r2SCAN gives trigonal MgPb2S3 (10-10) in P-3m1 (13.8 Å film) a calculated E_gap of 1.26 eV.